First-principles data

## RuRh2Co in R-3m, No. 166, (11-20)-oriented surface, 7.9 Å film
r²SCAN results
remark: doubtful
net magnetic moment μ: 0.49 μB/atom